Computed values

At the HSE06 level, oxygen vacancy in TiN(001)/amorphous Ta₂O₅/TiN(001) capacitor stack with 5.2 nm⁻² of additional oxygen (8.6 Å from the electrode's outer plane at interface 1, in the amorphous Ta2O5, at a site bonded to 3 Ta, 8.6×10¹³ per cm²) (remark: one site in one model) shows a charge state at the electrode Fermi level of 2 e, a defect-induced gain in Bader electrons of the electrode of 0.66 and a smallest Ta-Ta separation across the vacancy of 3.72 Å.
According to HSE06 on r2SCAN geometries, an O atom (bonded to 2 In, 1 Ga and 1 Zn; 3.37 Å from the defect) at an O vacancy (charge +2; the missing O was bonded to 1 In, 1 Ga and 1 Zn; nearest metals Zn at 2.4 Å, In at 2.9 Å, Ga at 3.2 Å, Ga at 3.3 Å and Ga at 3.4 Å) in amorphous indium gallium zinc oxide with an atomic ratio of In:Ga:Zn = 1:3:2 (remark: such values missed their lab check; a learned potential made the glass) has a nuclear quadrupole coupling constant C_Q of ¹⁷O of 3.52 MHz.
At the r2SCAN + Boltzmann transport with a constant mean free path level, YPdIn [P6̄2m, #189] (r2SCAN structure) (remark: this method missed its lab check; may not be converged; so anisotropic that a polycrystal's value can lie far from the mean) shows an apparent carrier density 1/(e·abs(⟨R_H⟩)) at 295 K of 2.52 ×10²² cm⁻³ and a μ_Hall/ℓ (T = 295 K, MFP ℓ in nm) of 1.57 cm² V⁻¹ s⁻¹.
At the r2SCAN level, a Zn atom (bonded to 6 O; to 4 O without the defect; 3.49 Å from the defect) at an O vacancy (charge 0; the missing O was bonded to 1 In, 1 Ga and 2 Zn; nearest metals In at 1.6 Å, Zn at 1.8 Å, Ga at 2.3 Å, Zn at 2.8 Å and Ga at 3.4 Å) in a-InGaZnO₄ (cooling rate 270 K/ps) (remark: not checked against measurements; a learned potential made the glass; with the core hole its sign may differ) shows an initial-state contribution to the Zn 1s binding energy shift from the average over Zn atoms in the defect-free film of -0.36 eV and a Zn 1s BE shift (initial state only, same atom, defective minus pristine) of -0.37 eV.